DFT results

[DFT (PBEsol)] Cu in #225, Cl adatom on the (100) surface, unreconstructed vicinal (9 -1 1) surface, steps along [011], terrace width 11.4 Å, one Cl per 7.6 Å of step length, Cl at a mid-terrace site coordinated to 2 terrace Cu (remark: not checked against measurements; on a coarse k-mesh; may be a saddle): energy relative to the most stable mid-terrace site = 0.17 eV
[DFT (PBEsol)] Ru in #194, H adatom on the (0001) surface, unreconstructed, with the A step (close-packed, with a square microfacet), on the vicinal (01-19) surface with terraces 10.5 Å wide on average, between A and B steps in turn, one H per 8.1 Å of step, with H in the terrace's middle, bonded to 1 Ru of the terrace (remark: not checked against measurements; on a coarse k-mesh; may be a saddle): energy relative to the most stable mid-terrace site = 0.49 eV